1. bare MgO(100), surface Mg atom (bonded to 3 O, and to F of the adsorbate; 0.6 Å above the adsorbate-free surface's top heavy atom) beside reacted XeF2 (split into Xe (with no bond to the surface) and 2 × F (on Mg)), coverage 0.71 per nm²: PBEsol ΔSCF on r2SCAN+rVV10 geometries (remark: its lab check passed, but had no case like this; its calibration, in a metal, may not carry over; other products may be lower) core-level Mg 2p3/2 binding energy (from the vacuum level of the adsorbate-free surface, calibrated to one measured line) 54.22 eV